r2SCAN+rVV10 predicts that K2AgVSe4 (Fddd, orthorhombic) has a formation energy of -0.99 eV per atom.

DFT (r2SCAN) gives Ti2W4Al2C5 (P-6m2, hexagonal) a formation energy of -0.42 eV per atom.

optB86b-vdW gives Tl3GaS3 (P-1) a formation energy of -0.53 eV per atom.

r2SCAN+rVV10 gives Ce2N2Po (C2/m, monoclinic) a formation energy of -1.68 eV per atom.

DFT (r2SCAN) gives Ba2WO5 (Pnma, orthorhombic) a formation energy of -2.95 eV per atom.

DFT (r2SCAN) gives InTaS2 (R-3m, rhombohedral) a formation energy of -0.90 eV per atom.

DFT (r2SCAN) gives KSnF3 (Pnma, orthorhombic) a formation energy of -2.66 eV per atom.

DFT (r2SCAN) gives AcPd2Cd2 (I4/mmm, tetragonal) a formation energy of -0.63 eV per atom.

r2SCAN+rVV10 gives InPS4 (I-4, tetragonal) a formation energy of -0.49 eV per atom.

DFT (PBEsol) predicts that MgO (Fm-3m, cubic) has a formation energy of -2.77 eV per atom. In the lab, MgO (Fm-3m) shows a formation enthalpy of -601.7 kJ/mol (NaCl type, 298 K).

DFT (r2SCAN) predicts that LaZnGa (P6_3mc, hexagonal) has a formation energy of -0.63 eV per atom.

DFT (r2SCAN) predicts that La2ScNi2 (R-3, rhombohedral) has a formation energy of -0.26 eV per atom.

DFT (r2SCAN) predicts that HfV2Ru5Ge2 (R-3m, rhombohedral) has a formation energy of -0.49 eV per atom.

r2SCAN+D4 gives TiSiTe (P4/nmm, tetragonal) a formation energy of -0.70 eV per atom.

DFT (r2SCAN) predicts that Ca2AlTaO6 (P2_1/c, monoclinic) has a formation energy of -3.37 eV per atom.

r2SCAN+rVV10 gives NiSn2 (Fm-3m) a formation energy of -0.17 eV per atom.